Calculated properties

tetragonal Ga4SnSb2Se (I-42m), (102) surface plane; r²SCAN+rVV10; surface energy σ 0.67 J m-2
Mg4NiRh (I422), (211) surface, no spin; r²SCAN+rVV10; surface energy σ 1.37 J m-2
orthorhombic Sc5SbAs2 (Pnma), (011) surface plane; r²SCAN+rVV10; surface energy σ 1.16 J m-2
tetragonal CuHg2AlS4 (I-42m), (100) surface plane; r²SCAN+rVV10; surface energy σ 0.59 J m-2